Q: What does DD-PBE0 give for N on O's site in amorphous InGaZnO4 (cooled at 270 K/ps) (at an O site originally bonded to Ga at 1.87 Å, Ga at 1.92 Å, In at 2.18 Å, Zn at 2.22 Å) (remark: a learned potential made the glass; not checked against measurements, and a related check on crystals missed; one site in one model; may include the glass's own relaxation; includes a lasting rearrangement of the glass)?
A: The transition level below conduction band (+1/-1) is 1.19 eV.

Task: estimate the optB88-vdW//rev-vdW-DF2 result for Si3H8(ads) → SiH3SiHSiH3(ads) + H(ads) on Mo3Si(110) (Si termination, F precoverage 14.8 nm⁻²) (1.35 nm² of surface per periodic cell) (remark: the same calculation in rev-vdW-DF2 missed its lab check on clean surfaces' barriers; the surface itself rearranges; the layer rearranges into a lower form than its reference; it may split as it lands; counts from the reactant's rearranged layer; may include a further rebuilding of the surface).
Answer: activation barrier from the adsorbed reactant 1.32 eV

Q: What does DFT-r2SCAN give for scandium trialuminide (space group Pm-3m) (L1₂ structure, uniaxial deformation normal to (100) with the transverse lattice parameters held fixed) (remark: past the first instability in r2SCAN)?
A: The volume change (at 33% tensile strain) is 33.0 % and the volume change (at 36% tensile strain) is 36.0 %.

Task: estimate the DD-r²SCAN result for La on Ca's site next to O on F's site in CaF2 (space group Fm-3m) (in its lowest form at each charge) (remark: the supercell may bias an open shell's anisotropy; not checked against measurements).
Answer: slope of the formation energy with tensile biaxial strain in the (001) plane (charge +1, Fermi level at the valence band top, minimum over orientations) -150 meV/%, slope of the formation energy with tensile biaxial strain in the (001) plane (charge +1, Fermi level at the valence band top, maximum over orientations) -87 meV/%, slope of the formation energy with tensile strain under uniaxial stress along [110] (charge +1, Fermi level at the valence band top, minimum over orientations) -42 meV/% and slope of the formation energy with tensile strain under uniaxial stress along [110] (charge +1, Fermi level at the valence band top, maximum over orientations) -24 meV/%

Q: What does ωB97M-V/SMD//B3LYP-D4 give for the cleavage of the B–O bond in the borosilicate glass model cluster B(OH)F-OSi(OH)3 by aqueous H3PO4 (microsolvated by 3 extra waters, 1 mol/L etchant, associative route) (remark: this method missed its lab check)?
A: The electronic energy of the reactant complex relative to the separated reactants is -55.5 kJ/mol.

Q: What does B3LYP-D4/C-PCM give for the first transition state in the aqueous cleavage of the Ge-O bond of Ge(OH)F2-OSiH3 (a cluster model of SiGe's oxide) by HF2⁻ (3 further explicit waters, etchant at 1 mol/L, associative path; at this point: Ge-F forms and H transfer)?
A: The Ge-O distance (bond to the leaving group) is 1.733 Å, the magnitude of the imaginary frequency is 38 cm-1, the Ge-F distance (forming bond) is 3.298 Å and the angle between the forming bond and the bond to the leaving group is 65 degrees.

Q: What does DFT-PBEsol give for Mg-doped layered hexagonal ZnS (41.7% of cation sites, layers held flat) (fully relaxed, single Zn28Mg20S48 SQS) (remark: not checked against measurements)?
A: The energy relative to the wurtzite phase is 208.5 meV per formula unit.

Task: estimate the DFT-HSE06 result for the point defect Fe_{Si} in beta-carborundum (3C polytype, charge +1, spin 1/2, about D2d symmetry, nucleus: Si with 4 C at 1.88 to 1.89 Å, 5.34 Å from the atom with the most spin, mean of 4 alike) (remark: the ground state is unsure; may be spin-contaminated; the isotropic part lacks core polarization).
Answer: principal ²⁹Si hyperfine value (smallest in size) -1.48 MHz, principal ²⁹Si hyperfine value (middle in size) -1.50 MHz and principal ²⁹Si hyperfine value (largest in size) -1.80 MHz

Q: What does PBEsol on HSE06 geometries give for C on O's site next to S on O's site in monoclinic HfO2 (space group P21/c) (charge +1, spin 1/2, on the O site with 3 Hf at a mean 2.08 Å and the O site with 3 Hf at a mean 2.08 Å, about C1 symmetry)?
A: The net spin on all the C atoms is 0.55 electrons, the net spin on all the Hf atoms is 0.12 electrons, the net spin on all the O atoms is 0.19 electrons and the net spin on all the S atoms is 0.13 electrons.

Task: estimate the HSE06 ΔSCF on r²SCAN+rVV10 geometries result for an O atom (bonded to C; O-C 1.13 Å) of intact adsorbed Mo(CO)6 on bare β-Si3N4(0001) (coverage 0.67 per nm²) (remark: not checked against measurements; the surface is metastable, as it has a lower form; at best metastable, as a reacted form is lower; less sure, as electrons probably drifted into a level that the hole pulls down).
Answer: core-level O 1s binding-energy shift (relative to O bonded to C in gaseous hexacarbonylmolybdenum) 0.15 eV

Task: estimate the TASK on r²SCAN geometries result for F-43m BP containing 6.7×10²⁰ cm⁻³ of S_P defects (1.56% of P sites) (neutral dopants on a regular lattice, r2SCAN cell of the dopant-free crystal, SOC off) (remark: not checked against measurements).
Answer: theoretical band gap of the undoped host 1.479 eV

Q: What does TASK on r²SCAN geometries give for heavily carbon-doped BP (F-43m, 2.7×10²¹ dopant atoms/cm³ on 6.25% of the phosphorus sites) (neutral dopants on a regular lattice, r2SCAN cell of the dopant-free crystal, SOC off) (remark: not checked against measurements)?
A: The Fermi level below the valence band edge (undoped host with as many holes in jellium) is 0.622 eV.

Task: estimate the HSE06 on r²SCAN geometries result for an O atom (neighbours Ga at 1.84 Å (which has 4 O), In at 2.11 Å (6 O), In at 2.14 Å (5 O); 2.73 Å from the defect) at an O vacancy (charge 0; the missing O was bonded to 1 In and 2 Ga; nearest metals In at 1.7 Å, Ga at 1.8 Å, Ga at 2.6 Å, Ga at 3.1 Å and In at 3.8 Å) in amorphous In-Ga-Zn oxide (In:Ga:Zn = 3:2:1) (remark: such values missed their lab check; a learned potential made the glass; the sign means little, as η is near 1).
Answer: quadrupole coupling C_Q of ¹⁷O 3.72 MHz and field-gradient asymmetry η 0.96

Task: estimate the HISS result for V_Si near the interface in SiO2/4H-SiC model 4, with SiO2 on both polar faces (SiC side of interface 2 between C-face 4H-SiC(000-1) and SiO2, depth 6.4 Å, site with bonds to 4 C) (remark: one site in one model; a metastable level in HSE06; the defect moves or rebonds away from this site; the same calculation in HSE06 missed its lab check).
Answer: transition level above valence band of 4H-SiC (+1/-1) 2.20 eV

Q: What does DFT-r2SCAN give for C hopping between interstitial positions in indium monophosphide (path: the lowest for long-range travel, charge 0) (remark: a change of spin could lower the barrier; this method missed its lab check)?
A: The migration barrier at a hydrostatic volume change of -1.5% is 1.255 eV, the migration barrier at a hydrostatic volume change of +1.5% is 1.274 eV, the migration barrier at -2% biaxial strain in the (001) plane in the most favourable orientation is 1.262 eV, the migration barrier at +2% biaxial strain in the (001) plane in the most favourable orientation is 1.267 eV, the migration barrier at -1% strain under uniaxial stress along [110] in the most favourable orientation is 1.285 eV and the migration barrier at +1% strain under uniaxial stress along [110] in the most favourable orientation is 1.239 eV.

Q: What does RPBE give for a single Ni adatom at a B step (with a triangular microfacet) of Au(111) (remark: the same calculation in r2SCAN+rVV10 missed its lab check on barriers; the adatom is metastable, as it's lower once it enters or rearranges the surface)?
A: The hopping barrier on the upper terrace is 0.115 eV, the hopping barrier along the step's foot is 0.293 eV, the barrier for descending the step by a hop, from its upper edge is 0.487 eV, the Ehrlich-Schwoebel barrier by a hop (descent saddle less terrace saddle) is 0.288 eV, the barrier for descending the step by exchange, from its upper edge is 0.123 eV and the Ehrlich-Schwoebel barrier by exchange (descent saddle less terrace saddle) is -0.077 eV.